Calculated properties

Q: What does HSE give for the (11-20) surface of LaTaSi₃ in P6₃/mmc (film thickness 9.3 Å)?
A: The work function is 4.35 eV.

Task: estimate the HSE result for the (110) surface of Ti₂CoCu in Fm-3m (film thickness 4.2 Å).
Answer: work function 3.96 eV

Q: What does r²SCAN give for the (100) surface of Ti₃Bi in I4/mcm (film thickness 10.7 Å)?
A: The work function is 3.99 eV.

Task: estimate the GGA-PBEsol result for the (100) surface of BaIr₂Sn₂ in P4/nmm (film thickness 9.1 Å).
Answer: work function 3.70 eV

Task: estimate the GGA-PBEsol result for the (100) surface of InAu₂Sb in Pmmn (film thickness 4.3 Å).
Answer: work function 4.32 eV

Task: estimate the HSE result for the (100) surface of AuCu₂Zn in I-4m2 (film thickness 3.8 Å) (remark: doubtful).
Answer: work function 4.54 eV

Q: What does r²SCAN give for the (11-20) surface of TiVN in P3m1 (4.3 Å film)?
A: The work function is 3.33 eV.

Task: estimate the GGA-PBEsol result for a (100) film of HfWSi (about 10 Å thick, with Ta for the outermost Hf).
Answer: work function 3.73 eV

Task: estimate the HSE result for the (11-20) surface of PtAu₃ in P-6m2 (film thickness 8.4 Å).
Answer: work function 4.92 eV

Q: What does GGA-PBEsol give for the (11-20) surface of Ru₃Ir₃Co in R3m (film thickness 5.3 Å)?
A: The work function is 4.84 eV.

Q: What does GGA-PBEsol give for the (111) surface of EuPd₃ in Pm-3m (film thickness 4.7 Å)?
A: The work function is 3.71 eV.

Q: What does v2-sregTM give for the (100) surface of SrAgAl₂Si in Imm2 (film thickness 4.2 Å)?
A: The work function is 3.47 eV.

Task: estimate the HISS result for a thin film exposing the (110) face of dimanganese arsenide (thickness ≈ 8 Å, Cu substituted for the outermost Mn) (remark: doubtful).
Answer: work function 4.68 eV

Task: estimate the r2SCAN+D3(BJ)-ATM result for the (001) surface of Cu₂Al in I4₁/amd (film thickness 16.7 Å).
Answer: work function 4.60 eV

Task: estimate the vdW-DF-cx result for a sheet of LuHCl in R-3m (2 layers).
Answer: work function 3.21 eV

Task: estimate the MVS result for the (100) surface of SrIrNiSb₂ in P4/nmm (film thickness 13.6 Å).
Answer: work function 4.04 eV